Calculated properties

Q: What does BEEF-vdW give for Pt$_{4}$Pd$_{6}$LiAg (I4/mmm, No. 139)?
A: The theoretical band gap is 0.00 eV.

Task: estimate the LDA result for Sr$_{3}$AlO (Pm-3m, No. 221).
Answer: lowest optical phonon at the zone centre (negative if imaginary) 81.95 cm⁻¹

Task: estimate the MACE-MPA-0 (machine-learned potential) result for Ge4C (R3m).
Answer: shear modulus (Hill average) 30.01 GPa, Young's modulus (Hill average) 80.57 GPa, elastic constant C11 121.8 GPa, elastic constant C12 65.10 GPa, elastic constant C13 58.70 GPa and elastic constant C33 163.0 GPa

Task: estimate the MACE-MPA-0 (machine-learned potential) result for Ta$_{4}$GaSi (I422, No. 97).
Answer: shear modulus (Hill average) 87.49 GPa, Young's modulus (Hill average) 231.6 GPa, elastic constant C11 330.6 GPa, elastic constant C12 187.2 GPa, elastic constant C13 163.5 GPa and elastic constant C33 290.6 GPa